DFT results

Crystal; Space group; System; Method; Remark; Result
adsorbed SiCH3 on Si-terminated NiSi2(111); -; -; r2SCAN+rVV10//rev-vdW-DF2; the same calculation in rev-vdW-DF2 missed its lab check; formation energy E_f with respect to gaseous CH4, SiH4 and H2 0.14 eV
the gas-phase dissociation SeH(vinyl) → SeH + C2H3; -; -; PBE0-D3(BJ)//ωB97X-D3(BJ); not checked against measurements; bond dissociation energy D_0 3.10 eV
adsorbed Se atom (Se_ad) on free-standing monolayer 1T-ZrSe2; -; -; rev-vdW-DF2; "a carrier spreads over the cell; one charge is never the lowest in HSE06 (negative U); such values missed their lab check"; "acceptor level (0/-1) above E_v 0.94 eV; acceptor level (0/-1) below E_c -0.48 eV; absolute (0/-1) transition level (vacuum level = 0) -4.82 eV; double acceptor level (-1/-2) above E_v 0.48 eV; double acceptor level (-1/-2) below E_c -0.02 eV; absolute (-1/-2) transition level (vacuum level = 0) -5.28 eV"
free-standing HfO2 slab (parent phase: monoclinic P21/c, orientation: (111), cation layers: 4); -; clean surface; r2SCAN+rVV10; not checked against measurements; "effective coordination number (ECoN) of cation layer 1, counted from the surface (average of the two surfaces) 5.6; effective coordination number (ECoN) of cation layer 2, counted from the surface (average of the two surfaces) 6.7"
amorphous hydrogenated carbon (a-C:H) containing 36 at.% hydrogen (C96H54 model); -; reaction C=C + H2O → C(OH)-CH of one molecule with one C=C bond, at one 1.37 Å bond picked for a low product, with the attacked C bonded to 1 H and 2 C, and the double bond's other C to 3 C at angles of 108° and 127° to the bond; r2SCAN+rVV10; the glass is a bond-switching model; "calculated band gap at Γ of the host cell before the molecule is added 2.22 eV; calculated cell bandgap at the Γ point with the molecule adjacent, prior to reaction 2.22 eV; calculated Γ-point band gap of the cell at the transition state 1.01 eV; calculated supercell band gap at Γ in the product state 2.16 eV"
gas-phase dissociative ionization e⁻ + ZrCl4(NMe3) → ZrCl4 + NMe3⁺ + 2 e⁻; -; -; r2SCAN-D4//ωB97X-D3(BJ); not checked against measurements; thermochemical threshold at 0 K 8.41 eV
amorphous oxide of In and Zn in the atomic ratio 2:1; -; O atom (bonded to 2 In and 2 Zn at 1.92 to 2.36 Å), pristine structure from quench run 2; r2SCAN with semicore states; "such values missed their lab check; a learned potential made the glass"; electric quadrupole coupling constant C_Q of the O-17 nucleus -2.65 MHz
the reaction 5 NiAl(s) + Ni(PF3)4(g) → 4 AlF3(s) + 3 Ni2P(s) + AlP(s); -; -; RPBE//rev-vdW-DF2; this method missed its lab check, putting depositions too far uphill; "ZPE-uncorrected reaction energy (electronic energies only) -14.41 eV; ΔG_rxn (200 °C, each gas at 1 bar) -12.73 eV; ΔG_rxn (300 °C, each gas at 1 bar) -12.39 eV; ΔG_rxn (400 °C, each gas at 1 bar) -12.05 eV"
the reaction CH3CH(CH3)NCHCHNH* → CH3CH(CH3)NCHCHN* + H* on Ni/Si-terminated NiSi(111); -; -; harmonic transition-state theory on optB88-vdW//rev-vdW-DF2; "the same calculation in rev-vdW-DF2 missed its lab check on barriers; the surface itself rearranges"; "log10 of the forward rate constant in s⁻¹ at 200 °C 2.7; log10 of the forward rate constant in s⁻¹ at 300 °C 4.7; log10 of the forward rate constant in s⁻¹ at 400 °C 6.2"
bare TiN(100); -; "reaction MoO2Br2 → MoO2Br2* (between the inhibitors) at a full inhibitor layer of aniline (bound by aniline → C6H6N* + ½ H2; 4.5 per nm²), 1.78 nm² cell"; optB88-vdW//r2SCAN+rVV10; not checked against measurements; energy of the adsorbed products relative to the separated reactants -2.26 eV
molybdenum; Im-3m; Re substituting for Mo at the unstable stacking fault for 1/2[1-11] slip on (110); r²SCAN; not checked against measurements; "segregation energy at the site closest to the fault plane (negative = bound) -0.105 eV; change in fault energy per 1% of sites, estimated for a dilute random solid solution -8.2 mJ/m²"
scandium-doped wurtzite GaN (50% of cation sites); -; (0001) film, +3% biaxial strain, Ga24Sc24N48 SQS cell, homogeneous polarization switching via the h-BN-like structure; GGA-PBEsol; "the same calculation in r2SCAN+rVV10 missed its lab check; real films switch at far lower fields"; "intrinsic coercive field from the maximum slope of the switching path, forward 6.8 MV/cm; intrinsic coercive field from the maximum slope of the switching path, backward 6.7 MV/cm"
the gas-phase ion-pair formation e⁻ + SiH → Si⁺ + H⁻ + e⁻; -; -; PBE0-D3(BJ)//ωB97X-D3(BJ); not checked against measurements; thermochemical threshold at 0 K 10.59 eV
bare W(110); -; full inhibitor layer of 1-hexene (bound by BuCHCH2 → C6H11* + ½ H2), 1.48 nm² cell, 3.4 molecules per nm²; r2SCAN+rVV10; -; "average length of the C–W bonds anchoring the molecules to the surface 2.35 Å; average total Bader charge of the largest chemisorbed fragment of a molecule -1.00 e; μ_cell(inhibited) − μ_cell(uninhibited), positive for the positive end outward 1.58 e Å"
gaseous HfCl4(C2H4); -; -; PBE0-D3(BJ); -; "dipole moment 2.90 D; E(HOMO) -8.71 eV; calculated HOMO-LUMO separation 6.54 eV; ZPE 152.6 kJ/mol; S⦵(298 K) 462 J/(mol K); harmonic wavenumber of the strongest infrared band 382 1/cm"
a 6-atom Cu cluster on Si0.5Ge0.5(100)-(2×1), with one H on each dimer atom; -; lowest form found, unreacted with the surface; rev-vdW-DF2; "the same calculation in r2SCAN+rVV10 missed its lab check; a larger cell may hold a lower, longer shape; rests on an intact structure that is metastable against reacting with the surface"; "formation energy per atom relative to the bulk metal 1.14 eV; E_b/n relative to isolated gas-phase atoms (positive = bound) 2.46 eV; energy cost of dividing into two surface-bound clusters with 4 and 2 atoms 1.00 eV; energy cost of dividing into two surface-bound clusters with 3 and 3 atoms 1.29 eV"
4H-SiC(11-20) with an overlayer of SiO2; -; "O atom (bonded to 2 Si at 1.62 to 1.64 Å with an angle of 132°; 4.3 Å from the defect's centre; 5.4 Å into the amorphous SiO2 from the interface) at an O vacancy (charge +2; 4.0 Å into the amorphous SiO2 from the interface) in a stack"; HSE06 ΔSCF; "atoms' shifts narrowly missed their lab check; one small model of the interface; not converged with the cell's size"; O 1s core-level shift relative to the same atom in the defect-free structure 1.12 eV
4H-silicon carbide; -; gallium incorporated on the silicon sublattice, 4H polytype, Si(h) site, q = -1, no phonon-carrier scattering, defect concentration 1×10²⁰ cm⁻³; PBEsol (partly with r2SCAN force constants) + T-matrix and Boltzmann transport; "the same calculation in r2SCAN missed its lab check on dopants that give free carriers; from a small supercell, whose images affect the defect strongly"; "average mass-only phonon-defect scattering rate at 2 THz 0.21 ns⁻¹; average mass-only phonon-defect scattering rate at 3 THz 1.3 ns⁻¹; average mass-only phonon-defect scattering rate at 4 THz 6.0 ns⁻¹; average mass-only phonon-defect scattering rate at 6 THz 110 ns⁻¹; average mass-only phonon-defect scattering rate at 8 THz 92 ns⁻¹; average mass-only phonon-defect scattering rate at 12 THz 50 ns⁻¹"
a-InGaZnO (In:Ga:Zn = 1:1:4); -; "O atom (bonded to 4 Zn; 3.91 Å from the defect) at an O vacancy (charge +2; the missing O was bonded to 4 Zn; nearest metals Zn at 2.0 Å, Zn at 2.1 Å, Zn at 2.2 Å, Zn at 2.8 Å and Zn at 3.3 Å)"; HSE06 on r2SCAN geometries; "such values missed their lab check; a learned potential made the glass; the sign means little, as η is near 1"; electric quadrupole coupling constant C_Q of the O-17 nucleus -2.84 MHz
phosphosilicate glass with one P to eight Si (modelled as Si32P4O74); -; one He atom, at one cell's bottleneck, in a ring of 5 Si, 1 P and 6 O atoms, centred 2.12 Å from the nearest atom of the undisturbed glass, closest contact He to O 2.33 Å, at the transition state; r2SCAN+rVV10; the glass is a bond-switching model; "highest harmonic normal-mode frequency of the gas species with the glass network fixed 470 1/cm; 2nd highest harmonic vibrational wavenumber of the guest in the rigid glass 350 1/cm"
cobalt monosilicide; P2_13; one C atom captured by the Si monovacancy, carbon with 7 Co in its first coordination shell; r²SCAN; -; "Bader charge on C -0.73 e; C Bader volume 9.1 Å^3"
loss of a C atom from CNH* to the Si-terminated TaSi2(10-12) surface, leaving NH* + C*; -; -; harmonic transition-state theory on r2SCAN+rVV10//rev-vdW-DF2; "the same calculation in rev-vdW-DF2 missed its lab check on barriers; the barrier may be far too high, as the path may not begin at the reactant's lowest pose"; "log10 of the forward rate constant in s⁻¹ at 200 °C 0.9; log10 of the forward rate constant in s⁻¹ at 300 °C 3.1; log10 of the forward rate constant in s⁻¹ at 400 °C 4.7"
process TiCl3Br(g) + e⁻ → TiCl3(g) + Br⁺(g) + 2e⁻; -; -; PBE0-D3(BJ)//ωB97X-D3(BJ); not checked against measurements; thermochemical threshold at 0 K 14.89 eV
gaseous CuCp(NH3)⁺; -; doublet, cation of: ammine(cyclopentadienyl)copper; ωB97X-D3(BJ); -; zero point energy (ZPE) 3.260 eV